Calculated properties

compound, space group, case, method, result
trigonal BeSnZnSe3, #156, -, DFT-PBEsol, formation energy from the elements -0.37 eV atom⁻¹
monoclinic CH8AsN3O4, #14, external pressure of 8 GPa, HSE06+D3, calculated lowest direct band-gap energy E_dir 5.760 eV